Compound; Space group; Method; Result
SnGe3; P-1; HSE06 hybrid DFT; density of states within about 0.4 eV of the Fermi level 0.037 states/eV per atom
MgAu8Al2; C2/m; PET-OMAD-S (machine-learned potential); formation energy -0.3 eV per atom